First-principles data

## MoNb4N5 (P-6m2)
hybrid DFT (HSE06) results
bulk modulus K: 360 GPa

## ZrNbAlC (P-3m1, no. 164)
MACE-MPA-0 (machine-learned potential) results
bulk modulus K: 138 GPa

## BAl2As2Sb (Pm, no. 6)
DFT-PBEsol results
bulk modulus K: 79 GPa

## Ru2RhAg (Pmmm)
PET-OMAD-S (machine-learned potential) results
bulk modulus K: 203 GPa

## W2AlInO8 (Cm, no. 8)
PET-OMat-S (machine-learned potential) results
remark: doubtful: it relaxed to a cell whose proportions differ from the given one's by over 8%
bulk modulus K: 197 GPa

## Cs2ThAu2Te4 (C2/m, no. 12)
DFT-PBEsol results
bulk modulus K: 18 GPa

## HgPb2I3Cl (Cm, no. 8)
MACE-MPA-0 (machine-learned potential) results
bulk modulus K: 5 GPa

## Mg2GeO4 (Imma, no. 74)
rigid-ion Morse (force field) results
bulk modulus K: 151 GPa
observed: Mg2GeO4 (phase not stated): bulk modulus 179 GPa

## ZrNbO4F (P2221, no. 17)
DFT-PBEsol results
bulk modulus K: 151 GPa

## ScTi5 (P-62m, no. 189)
DFT-PBEsol results
bulk modulus K: 104 GPa

## Ta2ZrCN2 (P3m1, no. 156)
DFT-PBEsol results
bulk modulus K: 314 GPa

## CaAgSi3 (I4mm, no. 107)
PET-MAD-S 1.6 (machine-learned potential) results
bulk modulus K: 79 GPa

## TaW2Ru (C2/m, no. 12)
SevenNet-l3i5 (machine-learned potential) results
bulk modulus K: 275 GPa

## BaRh2GaAs (I4mm, no. 107)
SevenNet-0 (machine-learned potential) results
bulk modulus K: 53 GPa

## CaPdGa2Pb (I4mm, no. 107)
HSE03 results
bulk modulus K: 60 GPa

## LiScAlBiO6 (R3, no. 146)
BEEF-vdW results
bulk modulus K: 126 GPa

## CdNbNi2 (P4/mmm, no. 123)
hybrid DFT (HSE06) results
bulk modulus K: 153 GPa

## HgZn4S2Se3 (R3m, no. 160)
MACE-MPA-0 (machine-learned potential) results
bulk modulus K: 57 GPa

## Hg2SiSeS3 (P1, no. 1)
DFT-PBEsol results
bulk modulus K: 36 GPa

## BaCaPtGa (R3m, no. 160)
PET-OMAD-S (machine-learned potential) results
bulk modulus K: 30 GPa

## Ca4CdTe5 (I4/mmm, no. 139)
DFT-PBEsol results
bulk modulus K: 43 GPa

## Zn2SeCl2 (P-3m1, no. 164)
rVV10 results
bulk modulus K: 36 GPa

## MgVAsO2F8 (Cm)
PET-OMat-S+D3(BJ) (machine-learned potential) results
bulk modulus K: 27 GPa

## Mg2CdHgZnSe5 (Cm, no. 8)
DFT-PBEsol results
bulk modulus K: 52 GPa